formula  space group  case  method  calculated bandgap energy [eV]
NbWMo  C2/m  -  HISS+SOC  0.0
Ta$_2$Nb$_5$  R$\bar{3}$m  (0001) face, 6.6 Å film  hybrid DFT (HSE06)  0.0
CaSc$_4$Ni$_5$  P4/mmm  -  hybrid DFT (HSE06)  0.0
Tl2HgSnTe4  I-42m  (100) surface, 4.2 Å film  HISS+SOC  0.9